At the r²SCAN+U level, CsFeF₃ (C2/c) shows a conduction-band effective mass of 33.00 m_0.